Calculated properties

formula  space group  case  functional  remark  computed bandgap energy [eV]  experimental value
wurtzstannite HgCu₂GeS₄  -  under biaxial strain of +1.5% in the (010) plane  r2SCAN  -  0.27  unstrained HgCu2GeS4 (high-temperature orthorhombic, Pmn21): band gap = 1.6 eV
Sc3Zn2In  P4/mmm  -  HSE03  -  0.00  -
Al₂Rb₂As₂O  C2/m  -  LDA  -  1.91  -
Al₃MnNiPtZr₃  P6̄  -  MS2  -  0.00  -
Rb₂SBr₄  I4/mmm  +4.5% shear deformation between [100] and [001]  GW (G₀W₀@r²SCAN)  -  4.36  -
Co₃RuSi₈  Cmmm  at p = 8 GPa  r²SCAN+rVV10  -  0.00  -
BiNbTi  P4/nmm  -  HISS  -  0.00  -
AlBPSb  Pm  (001) biaxial strain, ε_∥ = -3%, ε_⊥ = 0  r2SCAN  -  0.00  -
Fe3Cu5  P2/m  at 8 GPa  HSE06  -  0.00  -
K2TaAlO6  I4/mmm  -  r2SCAN  -  0.00  -
Co₃Mn  P6̄m2  at the lattice parameters of WCo₃  HSE06  -  0.00  -
SrGeCl6  R-3m  -  r²SCANh  -  2.92  -
Pb3FeNb2O9  P-3m1  -  r2SCAN  -  0.00  -
CaBaGeS₄  P2₁/m  -  DSH  -  4.17  -
InS  F4̄3m  at p = 1.5 GPa  SCAN  -  0.00  InS (β, orthorhombic, Pnnm) at ambient pressure: band gap = 2.07 eV (indirect)
Pd₁₂Hf₂TiSc  I4/mmm  -1.5% [100] uniaxial strain  SCAN  -  0.00  -
Ag₂SrGeS₃Se  P2₁  -  r2SCAN  -  0.73  -
Cu8Ga  I4/mmm  -  LDA  -  0.00  -
In₂PbO₄  R3̄m  -  r2SCAN  -  0.00  -
RhIrMnV  Pmmm  under biaxial strain of +4.5% in the (001) plane  optB88-vdW  doubtful  0.00  -
Sr2AlNbO6  Fm-3m  -3% biaxial strain in the (001) plane  PBEsol  -  2.94  -
C₂N₂Te₃  Pnma  at p = 0.5 GPa  HSE06  -  2.25  -
In2Ga2AsSb3  R-3m  -0.75% uniaxial strain along [0001]  HSE06  -  0.00  -
InSe  C2/m  +1% [100] uniaxial strain  HSE06+D3  -  1.90  unstrained InSe (phase not stated): band gap = 1.2 eV